Calculations on Ag5In4 (space group P-1) with PET-OMAD-S (machine-learned potential) (remark: doubtful) yield a lowest optical phonon at the zone centre (negative if imaginary) of 45.58 cm⁻¹.
Calculations on MoNbSi (space group Pnma) with PET-MAD-S 1.6 (machine-learned potential) yield a lowest optical phonon at the zone centre (negative if imaginary) of 124.4 cm⁻¹.
Calculations on Ni4Pd4Pt (space group I4/mmm) with PET-OMat-S (machine-learned potential) yield a lowest optical phonon at the zone centre (negative if imaginary) of 93.56 cm⁻¹.
Calculations on Co4PtNi4 (space group I4/mmm) with EAM (force field) yield a lowest optical phonon at the zone centre (negative if imaginary) of 122.0 cm⁻¹.
With r2SCAN meta-GGA, we obtain for ZnAl3 (space group C2/m) a lowest optical phonon at the zone centre (negative if imaginary) of 89.67 cm⁻¹.
With PET-OMAD-S (machine-learned potential), we obtain for La3BiS2 (space group P-3m1) a lowest optical phonon at the zone centre (negative if imaginary) of 68.14 cm⁻¹.
Calculations on N5Sc6 (space group C2/m) with MACE-MPA-0 (machine-learned potential) yield a lowest optical phonon at the zone centre (negative if imaginary) of 198.4 cm⁻¹.
Calculations on BaGa2Al4 (space group Cmmm) with DFT (PBEsol) yield a lowest optical phonon at the zone centre (negative if imaginary) of 28.22 cm⁻¹.
With r2SCAN meta-GGA, we obtain for CoMoNb2 (space group Fm-3m) a lowest optical phonon at the zone centre (negative if imaginary) of 182.2 cm⁻¹.
Calculations on AgBaMg2Si (space group I4mm) with PET-OMat-S (machine-learned potential) yield a lowest optical phonon at the zone centre (negative if imaginary) of 85.80 cm⁻¹.
With SevenNet-0 (machine-learned potential), we obtain for MoNiTi4 (space group P4/mmm) a lowest optical phonon at the zone centre (negative if imaginary) of 71.83 cm⁻¹.
With r2SCAN meta-GGA, we obtain for Co3IrNi (space group R3m) a lowest optical phonon at the zone centre (negative if imaginary) of 74.17 cm⁻¹.
With rVV10, we obtain for Ni2TeSe3 (space group R-3m) a lowest optical phonon at the zone centre (negative if imaginary) of 72.86 cm⁻¹.
With DFT (PBEsol), we obtain for Ir8Pt (space group I4/mmm) a lowest optical phonon at the zone centre (negative if imaginary) of 118.9 cm⁻¹.
Calculations on AgLaO (space group P4/nmm) with DFT (PBEsol) yield a lowest optical phonon at the zone centre (negative if imaginary) of 45.22 cm⁻¹.
With Stillinger-Weber (force field), we obtain for Cd6S2Se3Te (space group P31m) a lowest optical phonon at the zone centre (negative if imaginary) of 74.24 cm⁻¹.
Calculations on PS2Sc4Si (space group I-4m2) with MACE-MPA-0 (machine-learned potential) yield a lowest optical phonon at the zone centre (negative if imaginary) of 117.3 cm⁻¹.
With DFT (PBEsol), we obtain for Al3Co2Mn (space group P4/mmm) a lowest optical phonon at the zone centre (negative if imaginary) of 168.7 cm⁻¹.
With PET-OMat-S (machine-learned potential), we obtain for NbNiTa (space group Fmmm) a lowest optical phonon at the zone centre (negative if imaginary) of 102.7 cm⁻¹.
With DFT (PBEsol), we obtain for Au3Ni4 (space group I4/mmm) a lowest optical phonon at the zone centre (negative if imaginary) of 54.35 cm⁻¹.
With DFT (PBEsol), we obtain for As2Ba2Mg (space group Cmc21) a lowest optical phonon at the zone centre (negative if imaginary) of 58.47 cm⁻¹.
Calculations on BaSr2Zn4 (space group Immm) with PET-OMat-S (machine-learned potential) yield a lowest optical phonon at the zone centre (negative if imaginary) of 55.61 cm⁻¹.
With PET-OMat-S (machine-learned potential), we obtain for CoGaMnRu (space group F-43m) a lowest optical phonon at the zone centre (negative if imaginary) of 206.8 cm⁻¹.
Calculations on ScZr2Zn5 (space group I4/mmm) with PET-MAD-S 1.6 (machine-learned potential) yield a lowest optical phonon at the zone centre (negative if imaginary) of 78.58 cm⁻¹.